Simulation summary

When Zr2TiSi6 (C222) is calculated with HSE, the calculated energy band gap is 0.00 eV. When Ta2VNi (P4/mmm) is calculated with HSE, the volume is 14.8 Å³/atom. We ran PBEsol on HSE06 bands with spin–orbit coupling on Si5C3 (I-42m) (-1.5% uniaxial strain along [001]) (remark: doubtful) and found that its directionally averaged electron mobility at room temperature is 2597 cm2/V·s, its electron mobility along the stress direction at room temperature is 1546 cm2/V·s, its average electron mobility perpendicular to the stress at room temperature is 3122 cm2/V·s, its μ_h (300 K, directional average) is 238.0 cm2/V·s, its hole mobility along the stress direction at room temperature is 197.1 cm2/V·s and its 300 K mobility of holes averaged over directions perpendicular to the stress is 258.4 cm2/V·s. When CaVSb2 (R3m) is calculated with optB86b-vdW, the DOS near E_F (about ±0.2 eV) is 0.890 states/eV per atom, the average electron speed at the Fermi level is 2.621 10⁵ m/s, the spin polarisation of the electronic states near the Fermi level is 64.71 % and the largest local magnetic moment (spin contribution) is 1.741 Bohr magnetons.